Simulation summary

compound, symmetry, case, theory, wavenumber of the lowest-lying optical phonon at the Brillouin zone centre (negative if imaginary) [1/cm], average κL at 300 K [W/(m·K)], basal-plane (⊥ c) lattice thermal conductivity at T = 300 K [W/(m·K)], lattice thermal conductivity in the c direction at 300 K [W/(m·K)], lattice thermal conductivity (κxx + κyy + κzz)/3 at 300 K with one isotope per element [W/(m·K)]
Sr2CaO3, P-3m1, +1% biaxial strain in the (0001) plane, r2SCAN, 99.60, 7.093, 7.168, 6.942, 7.118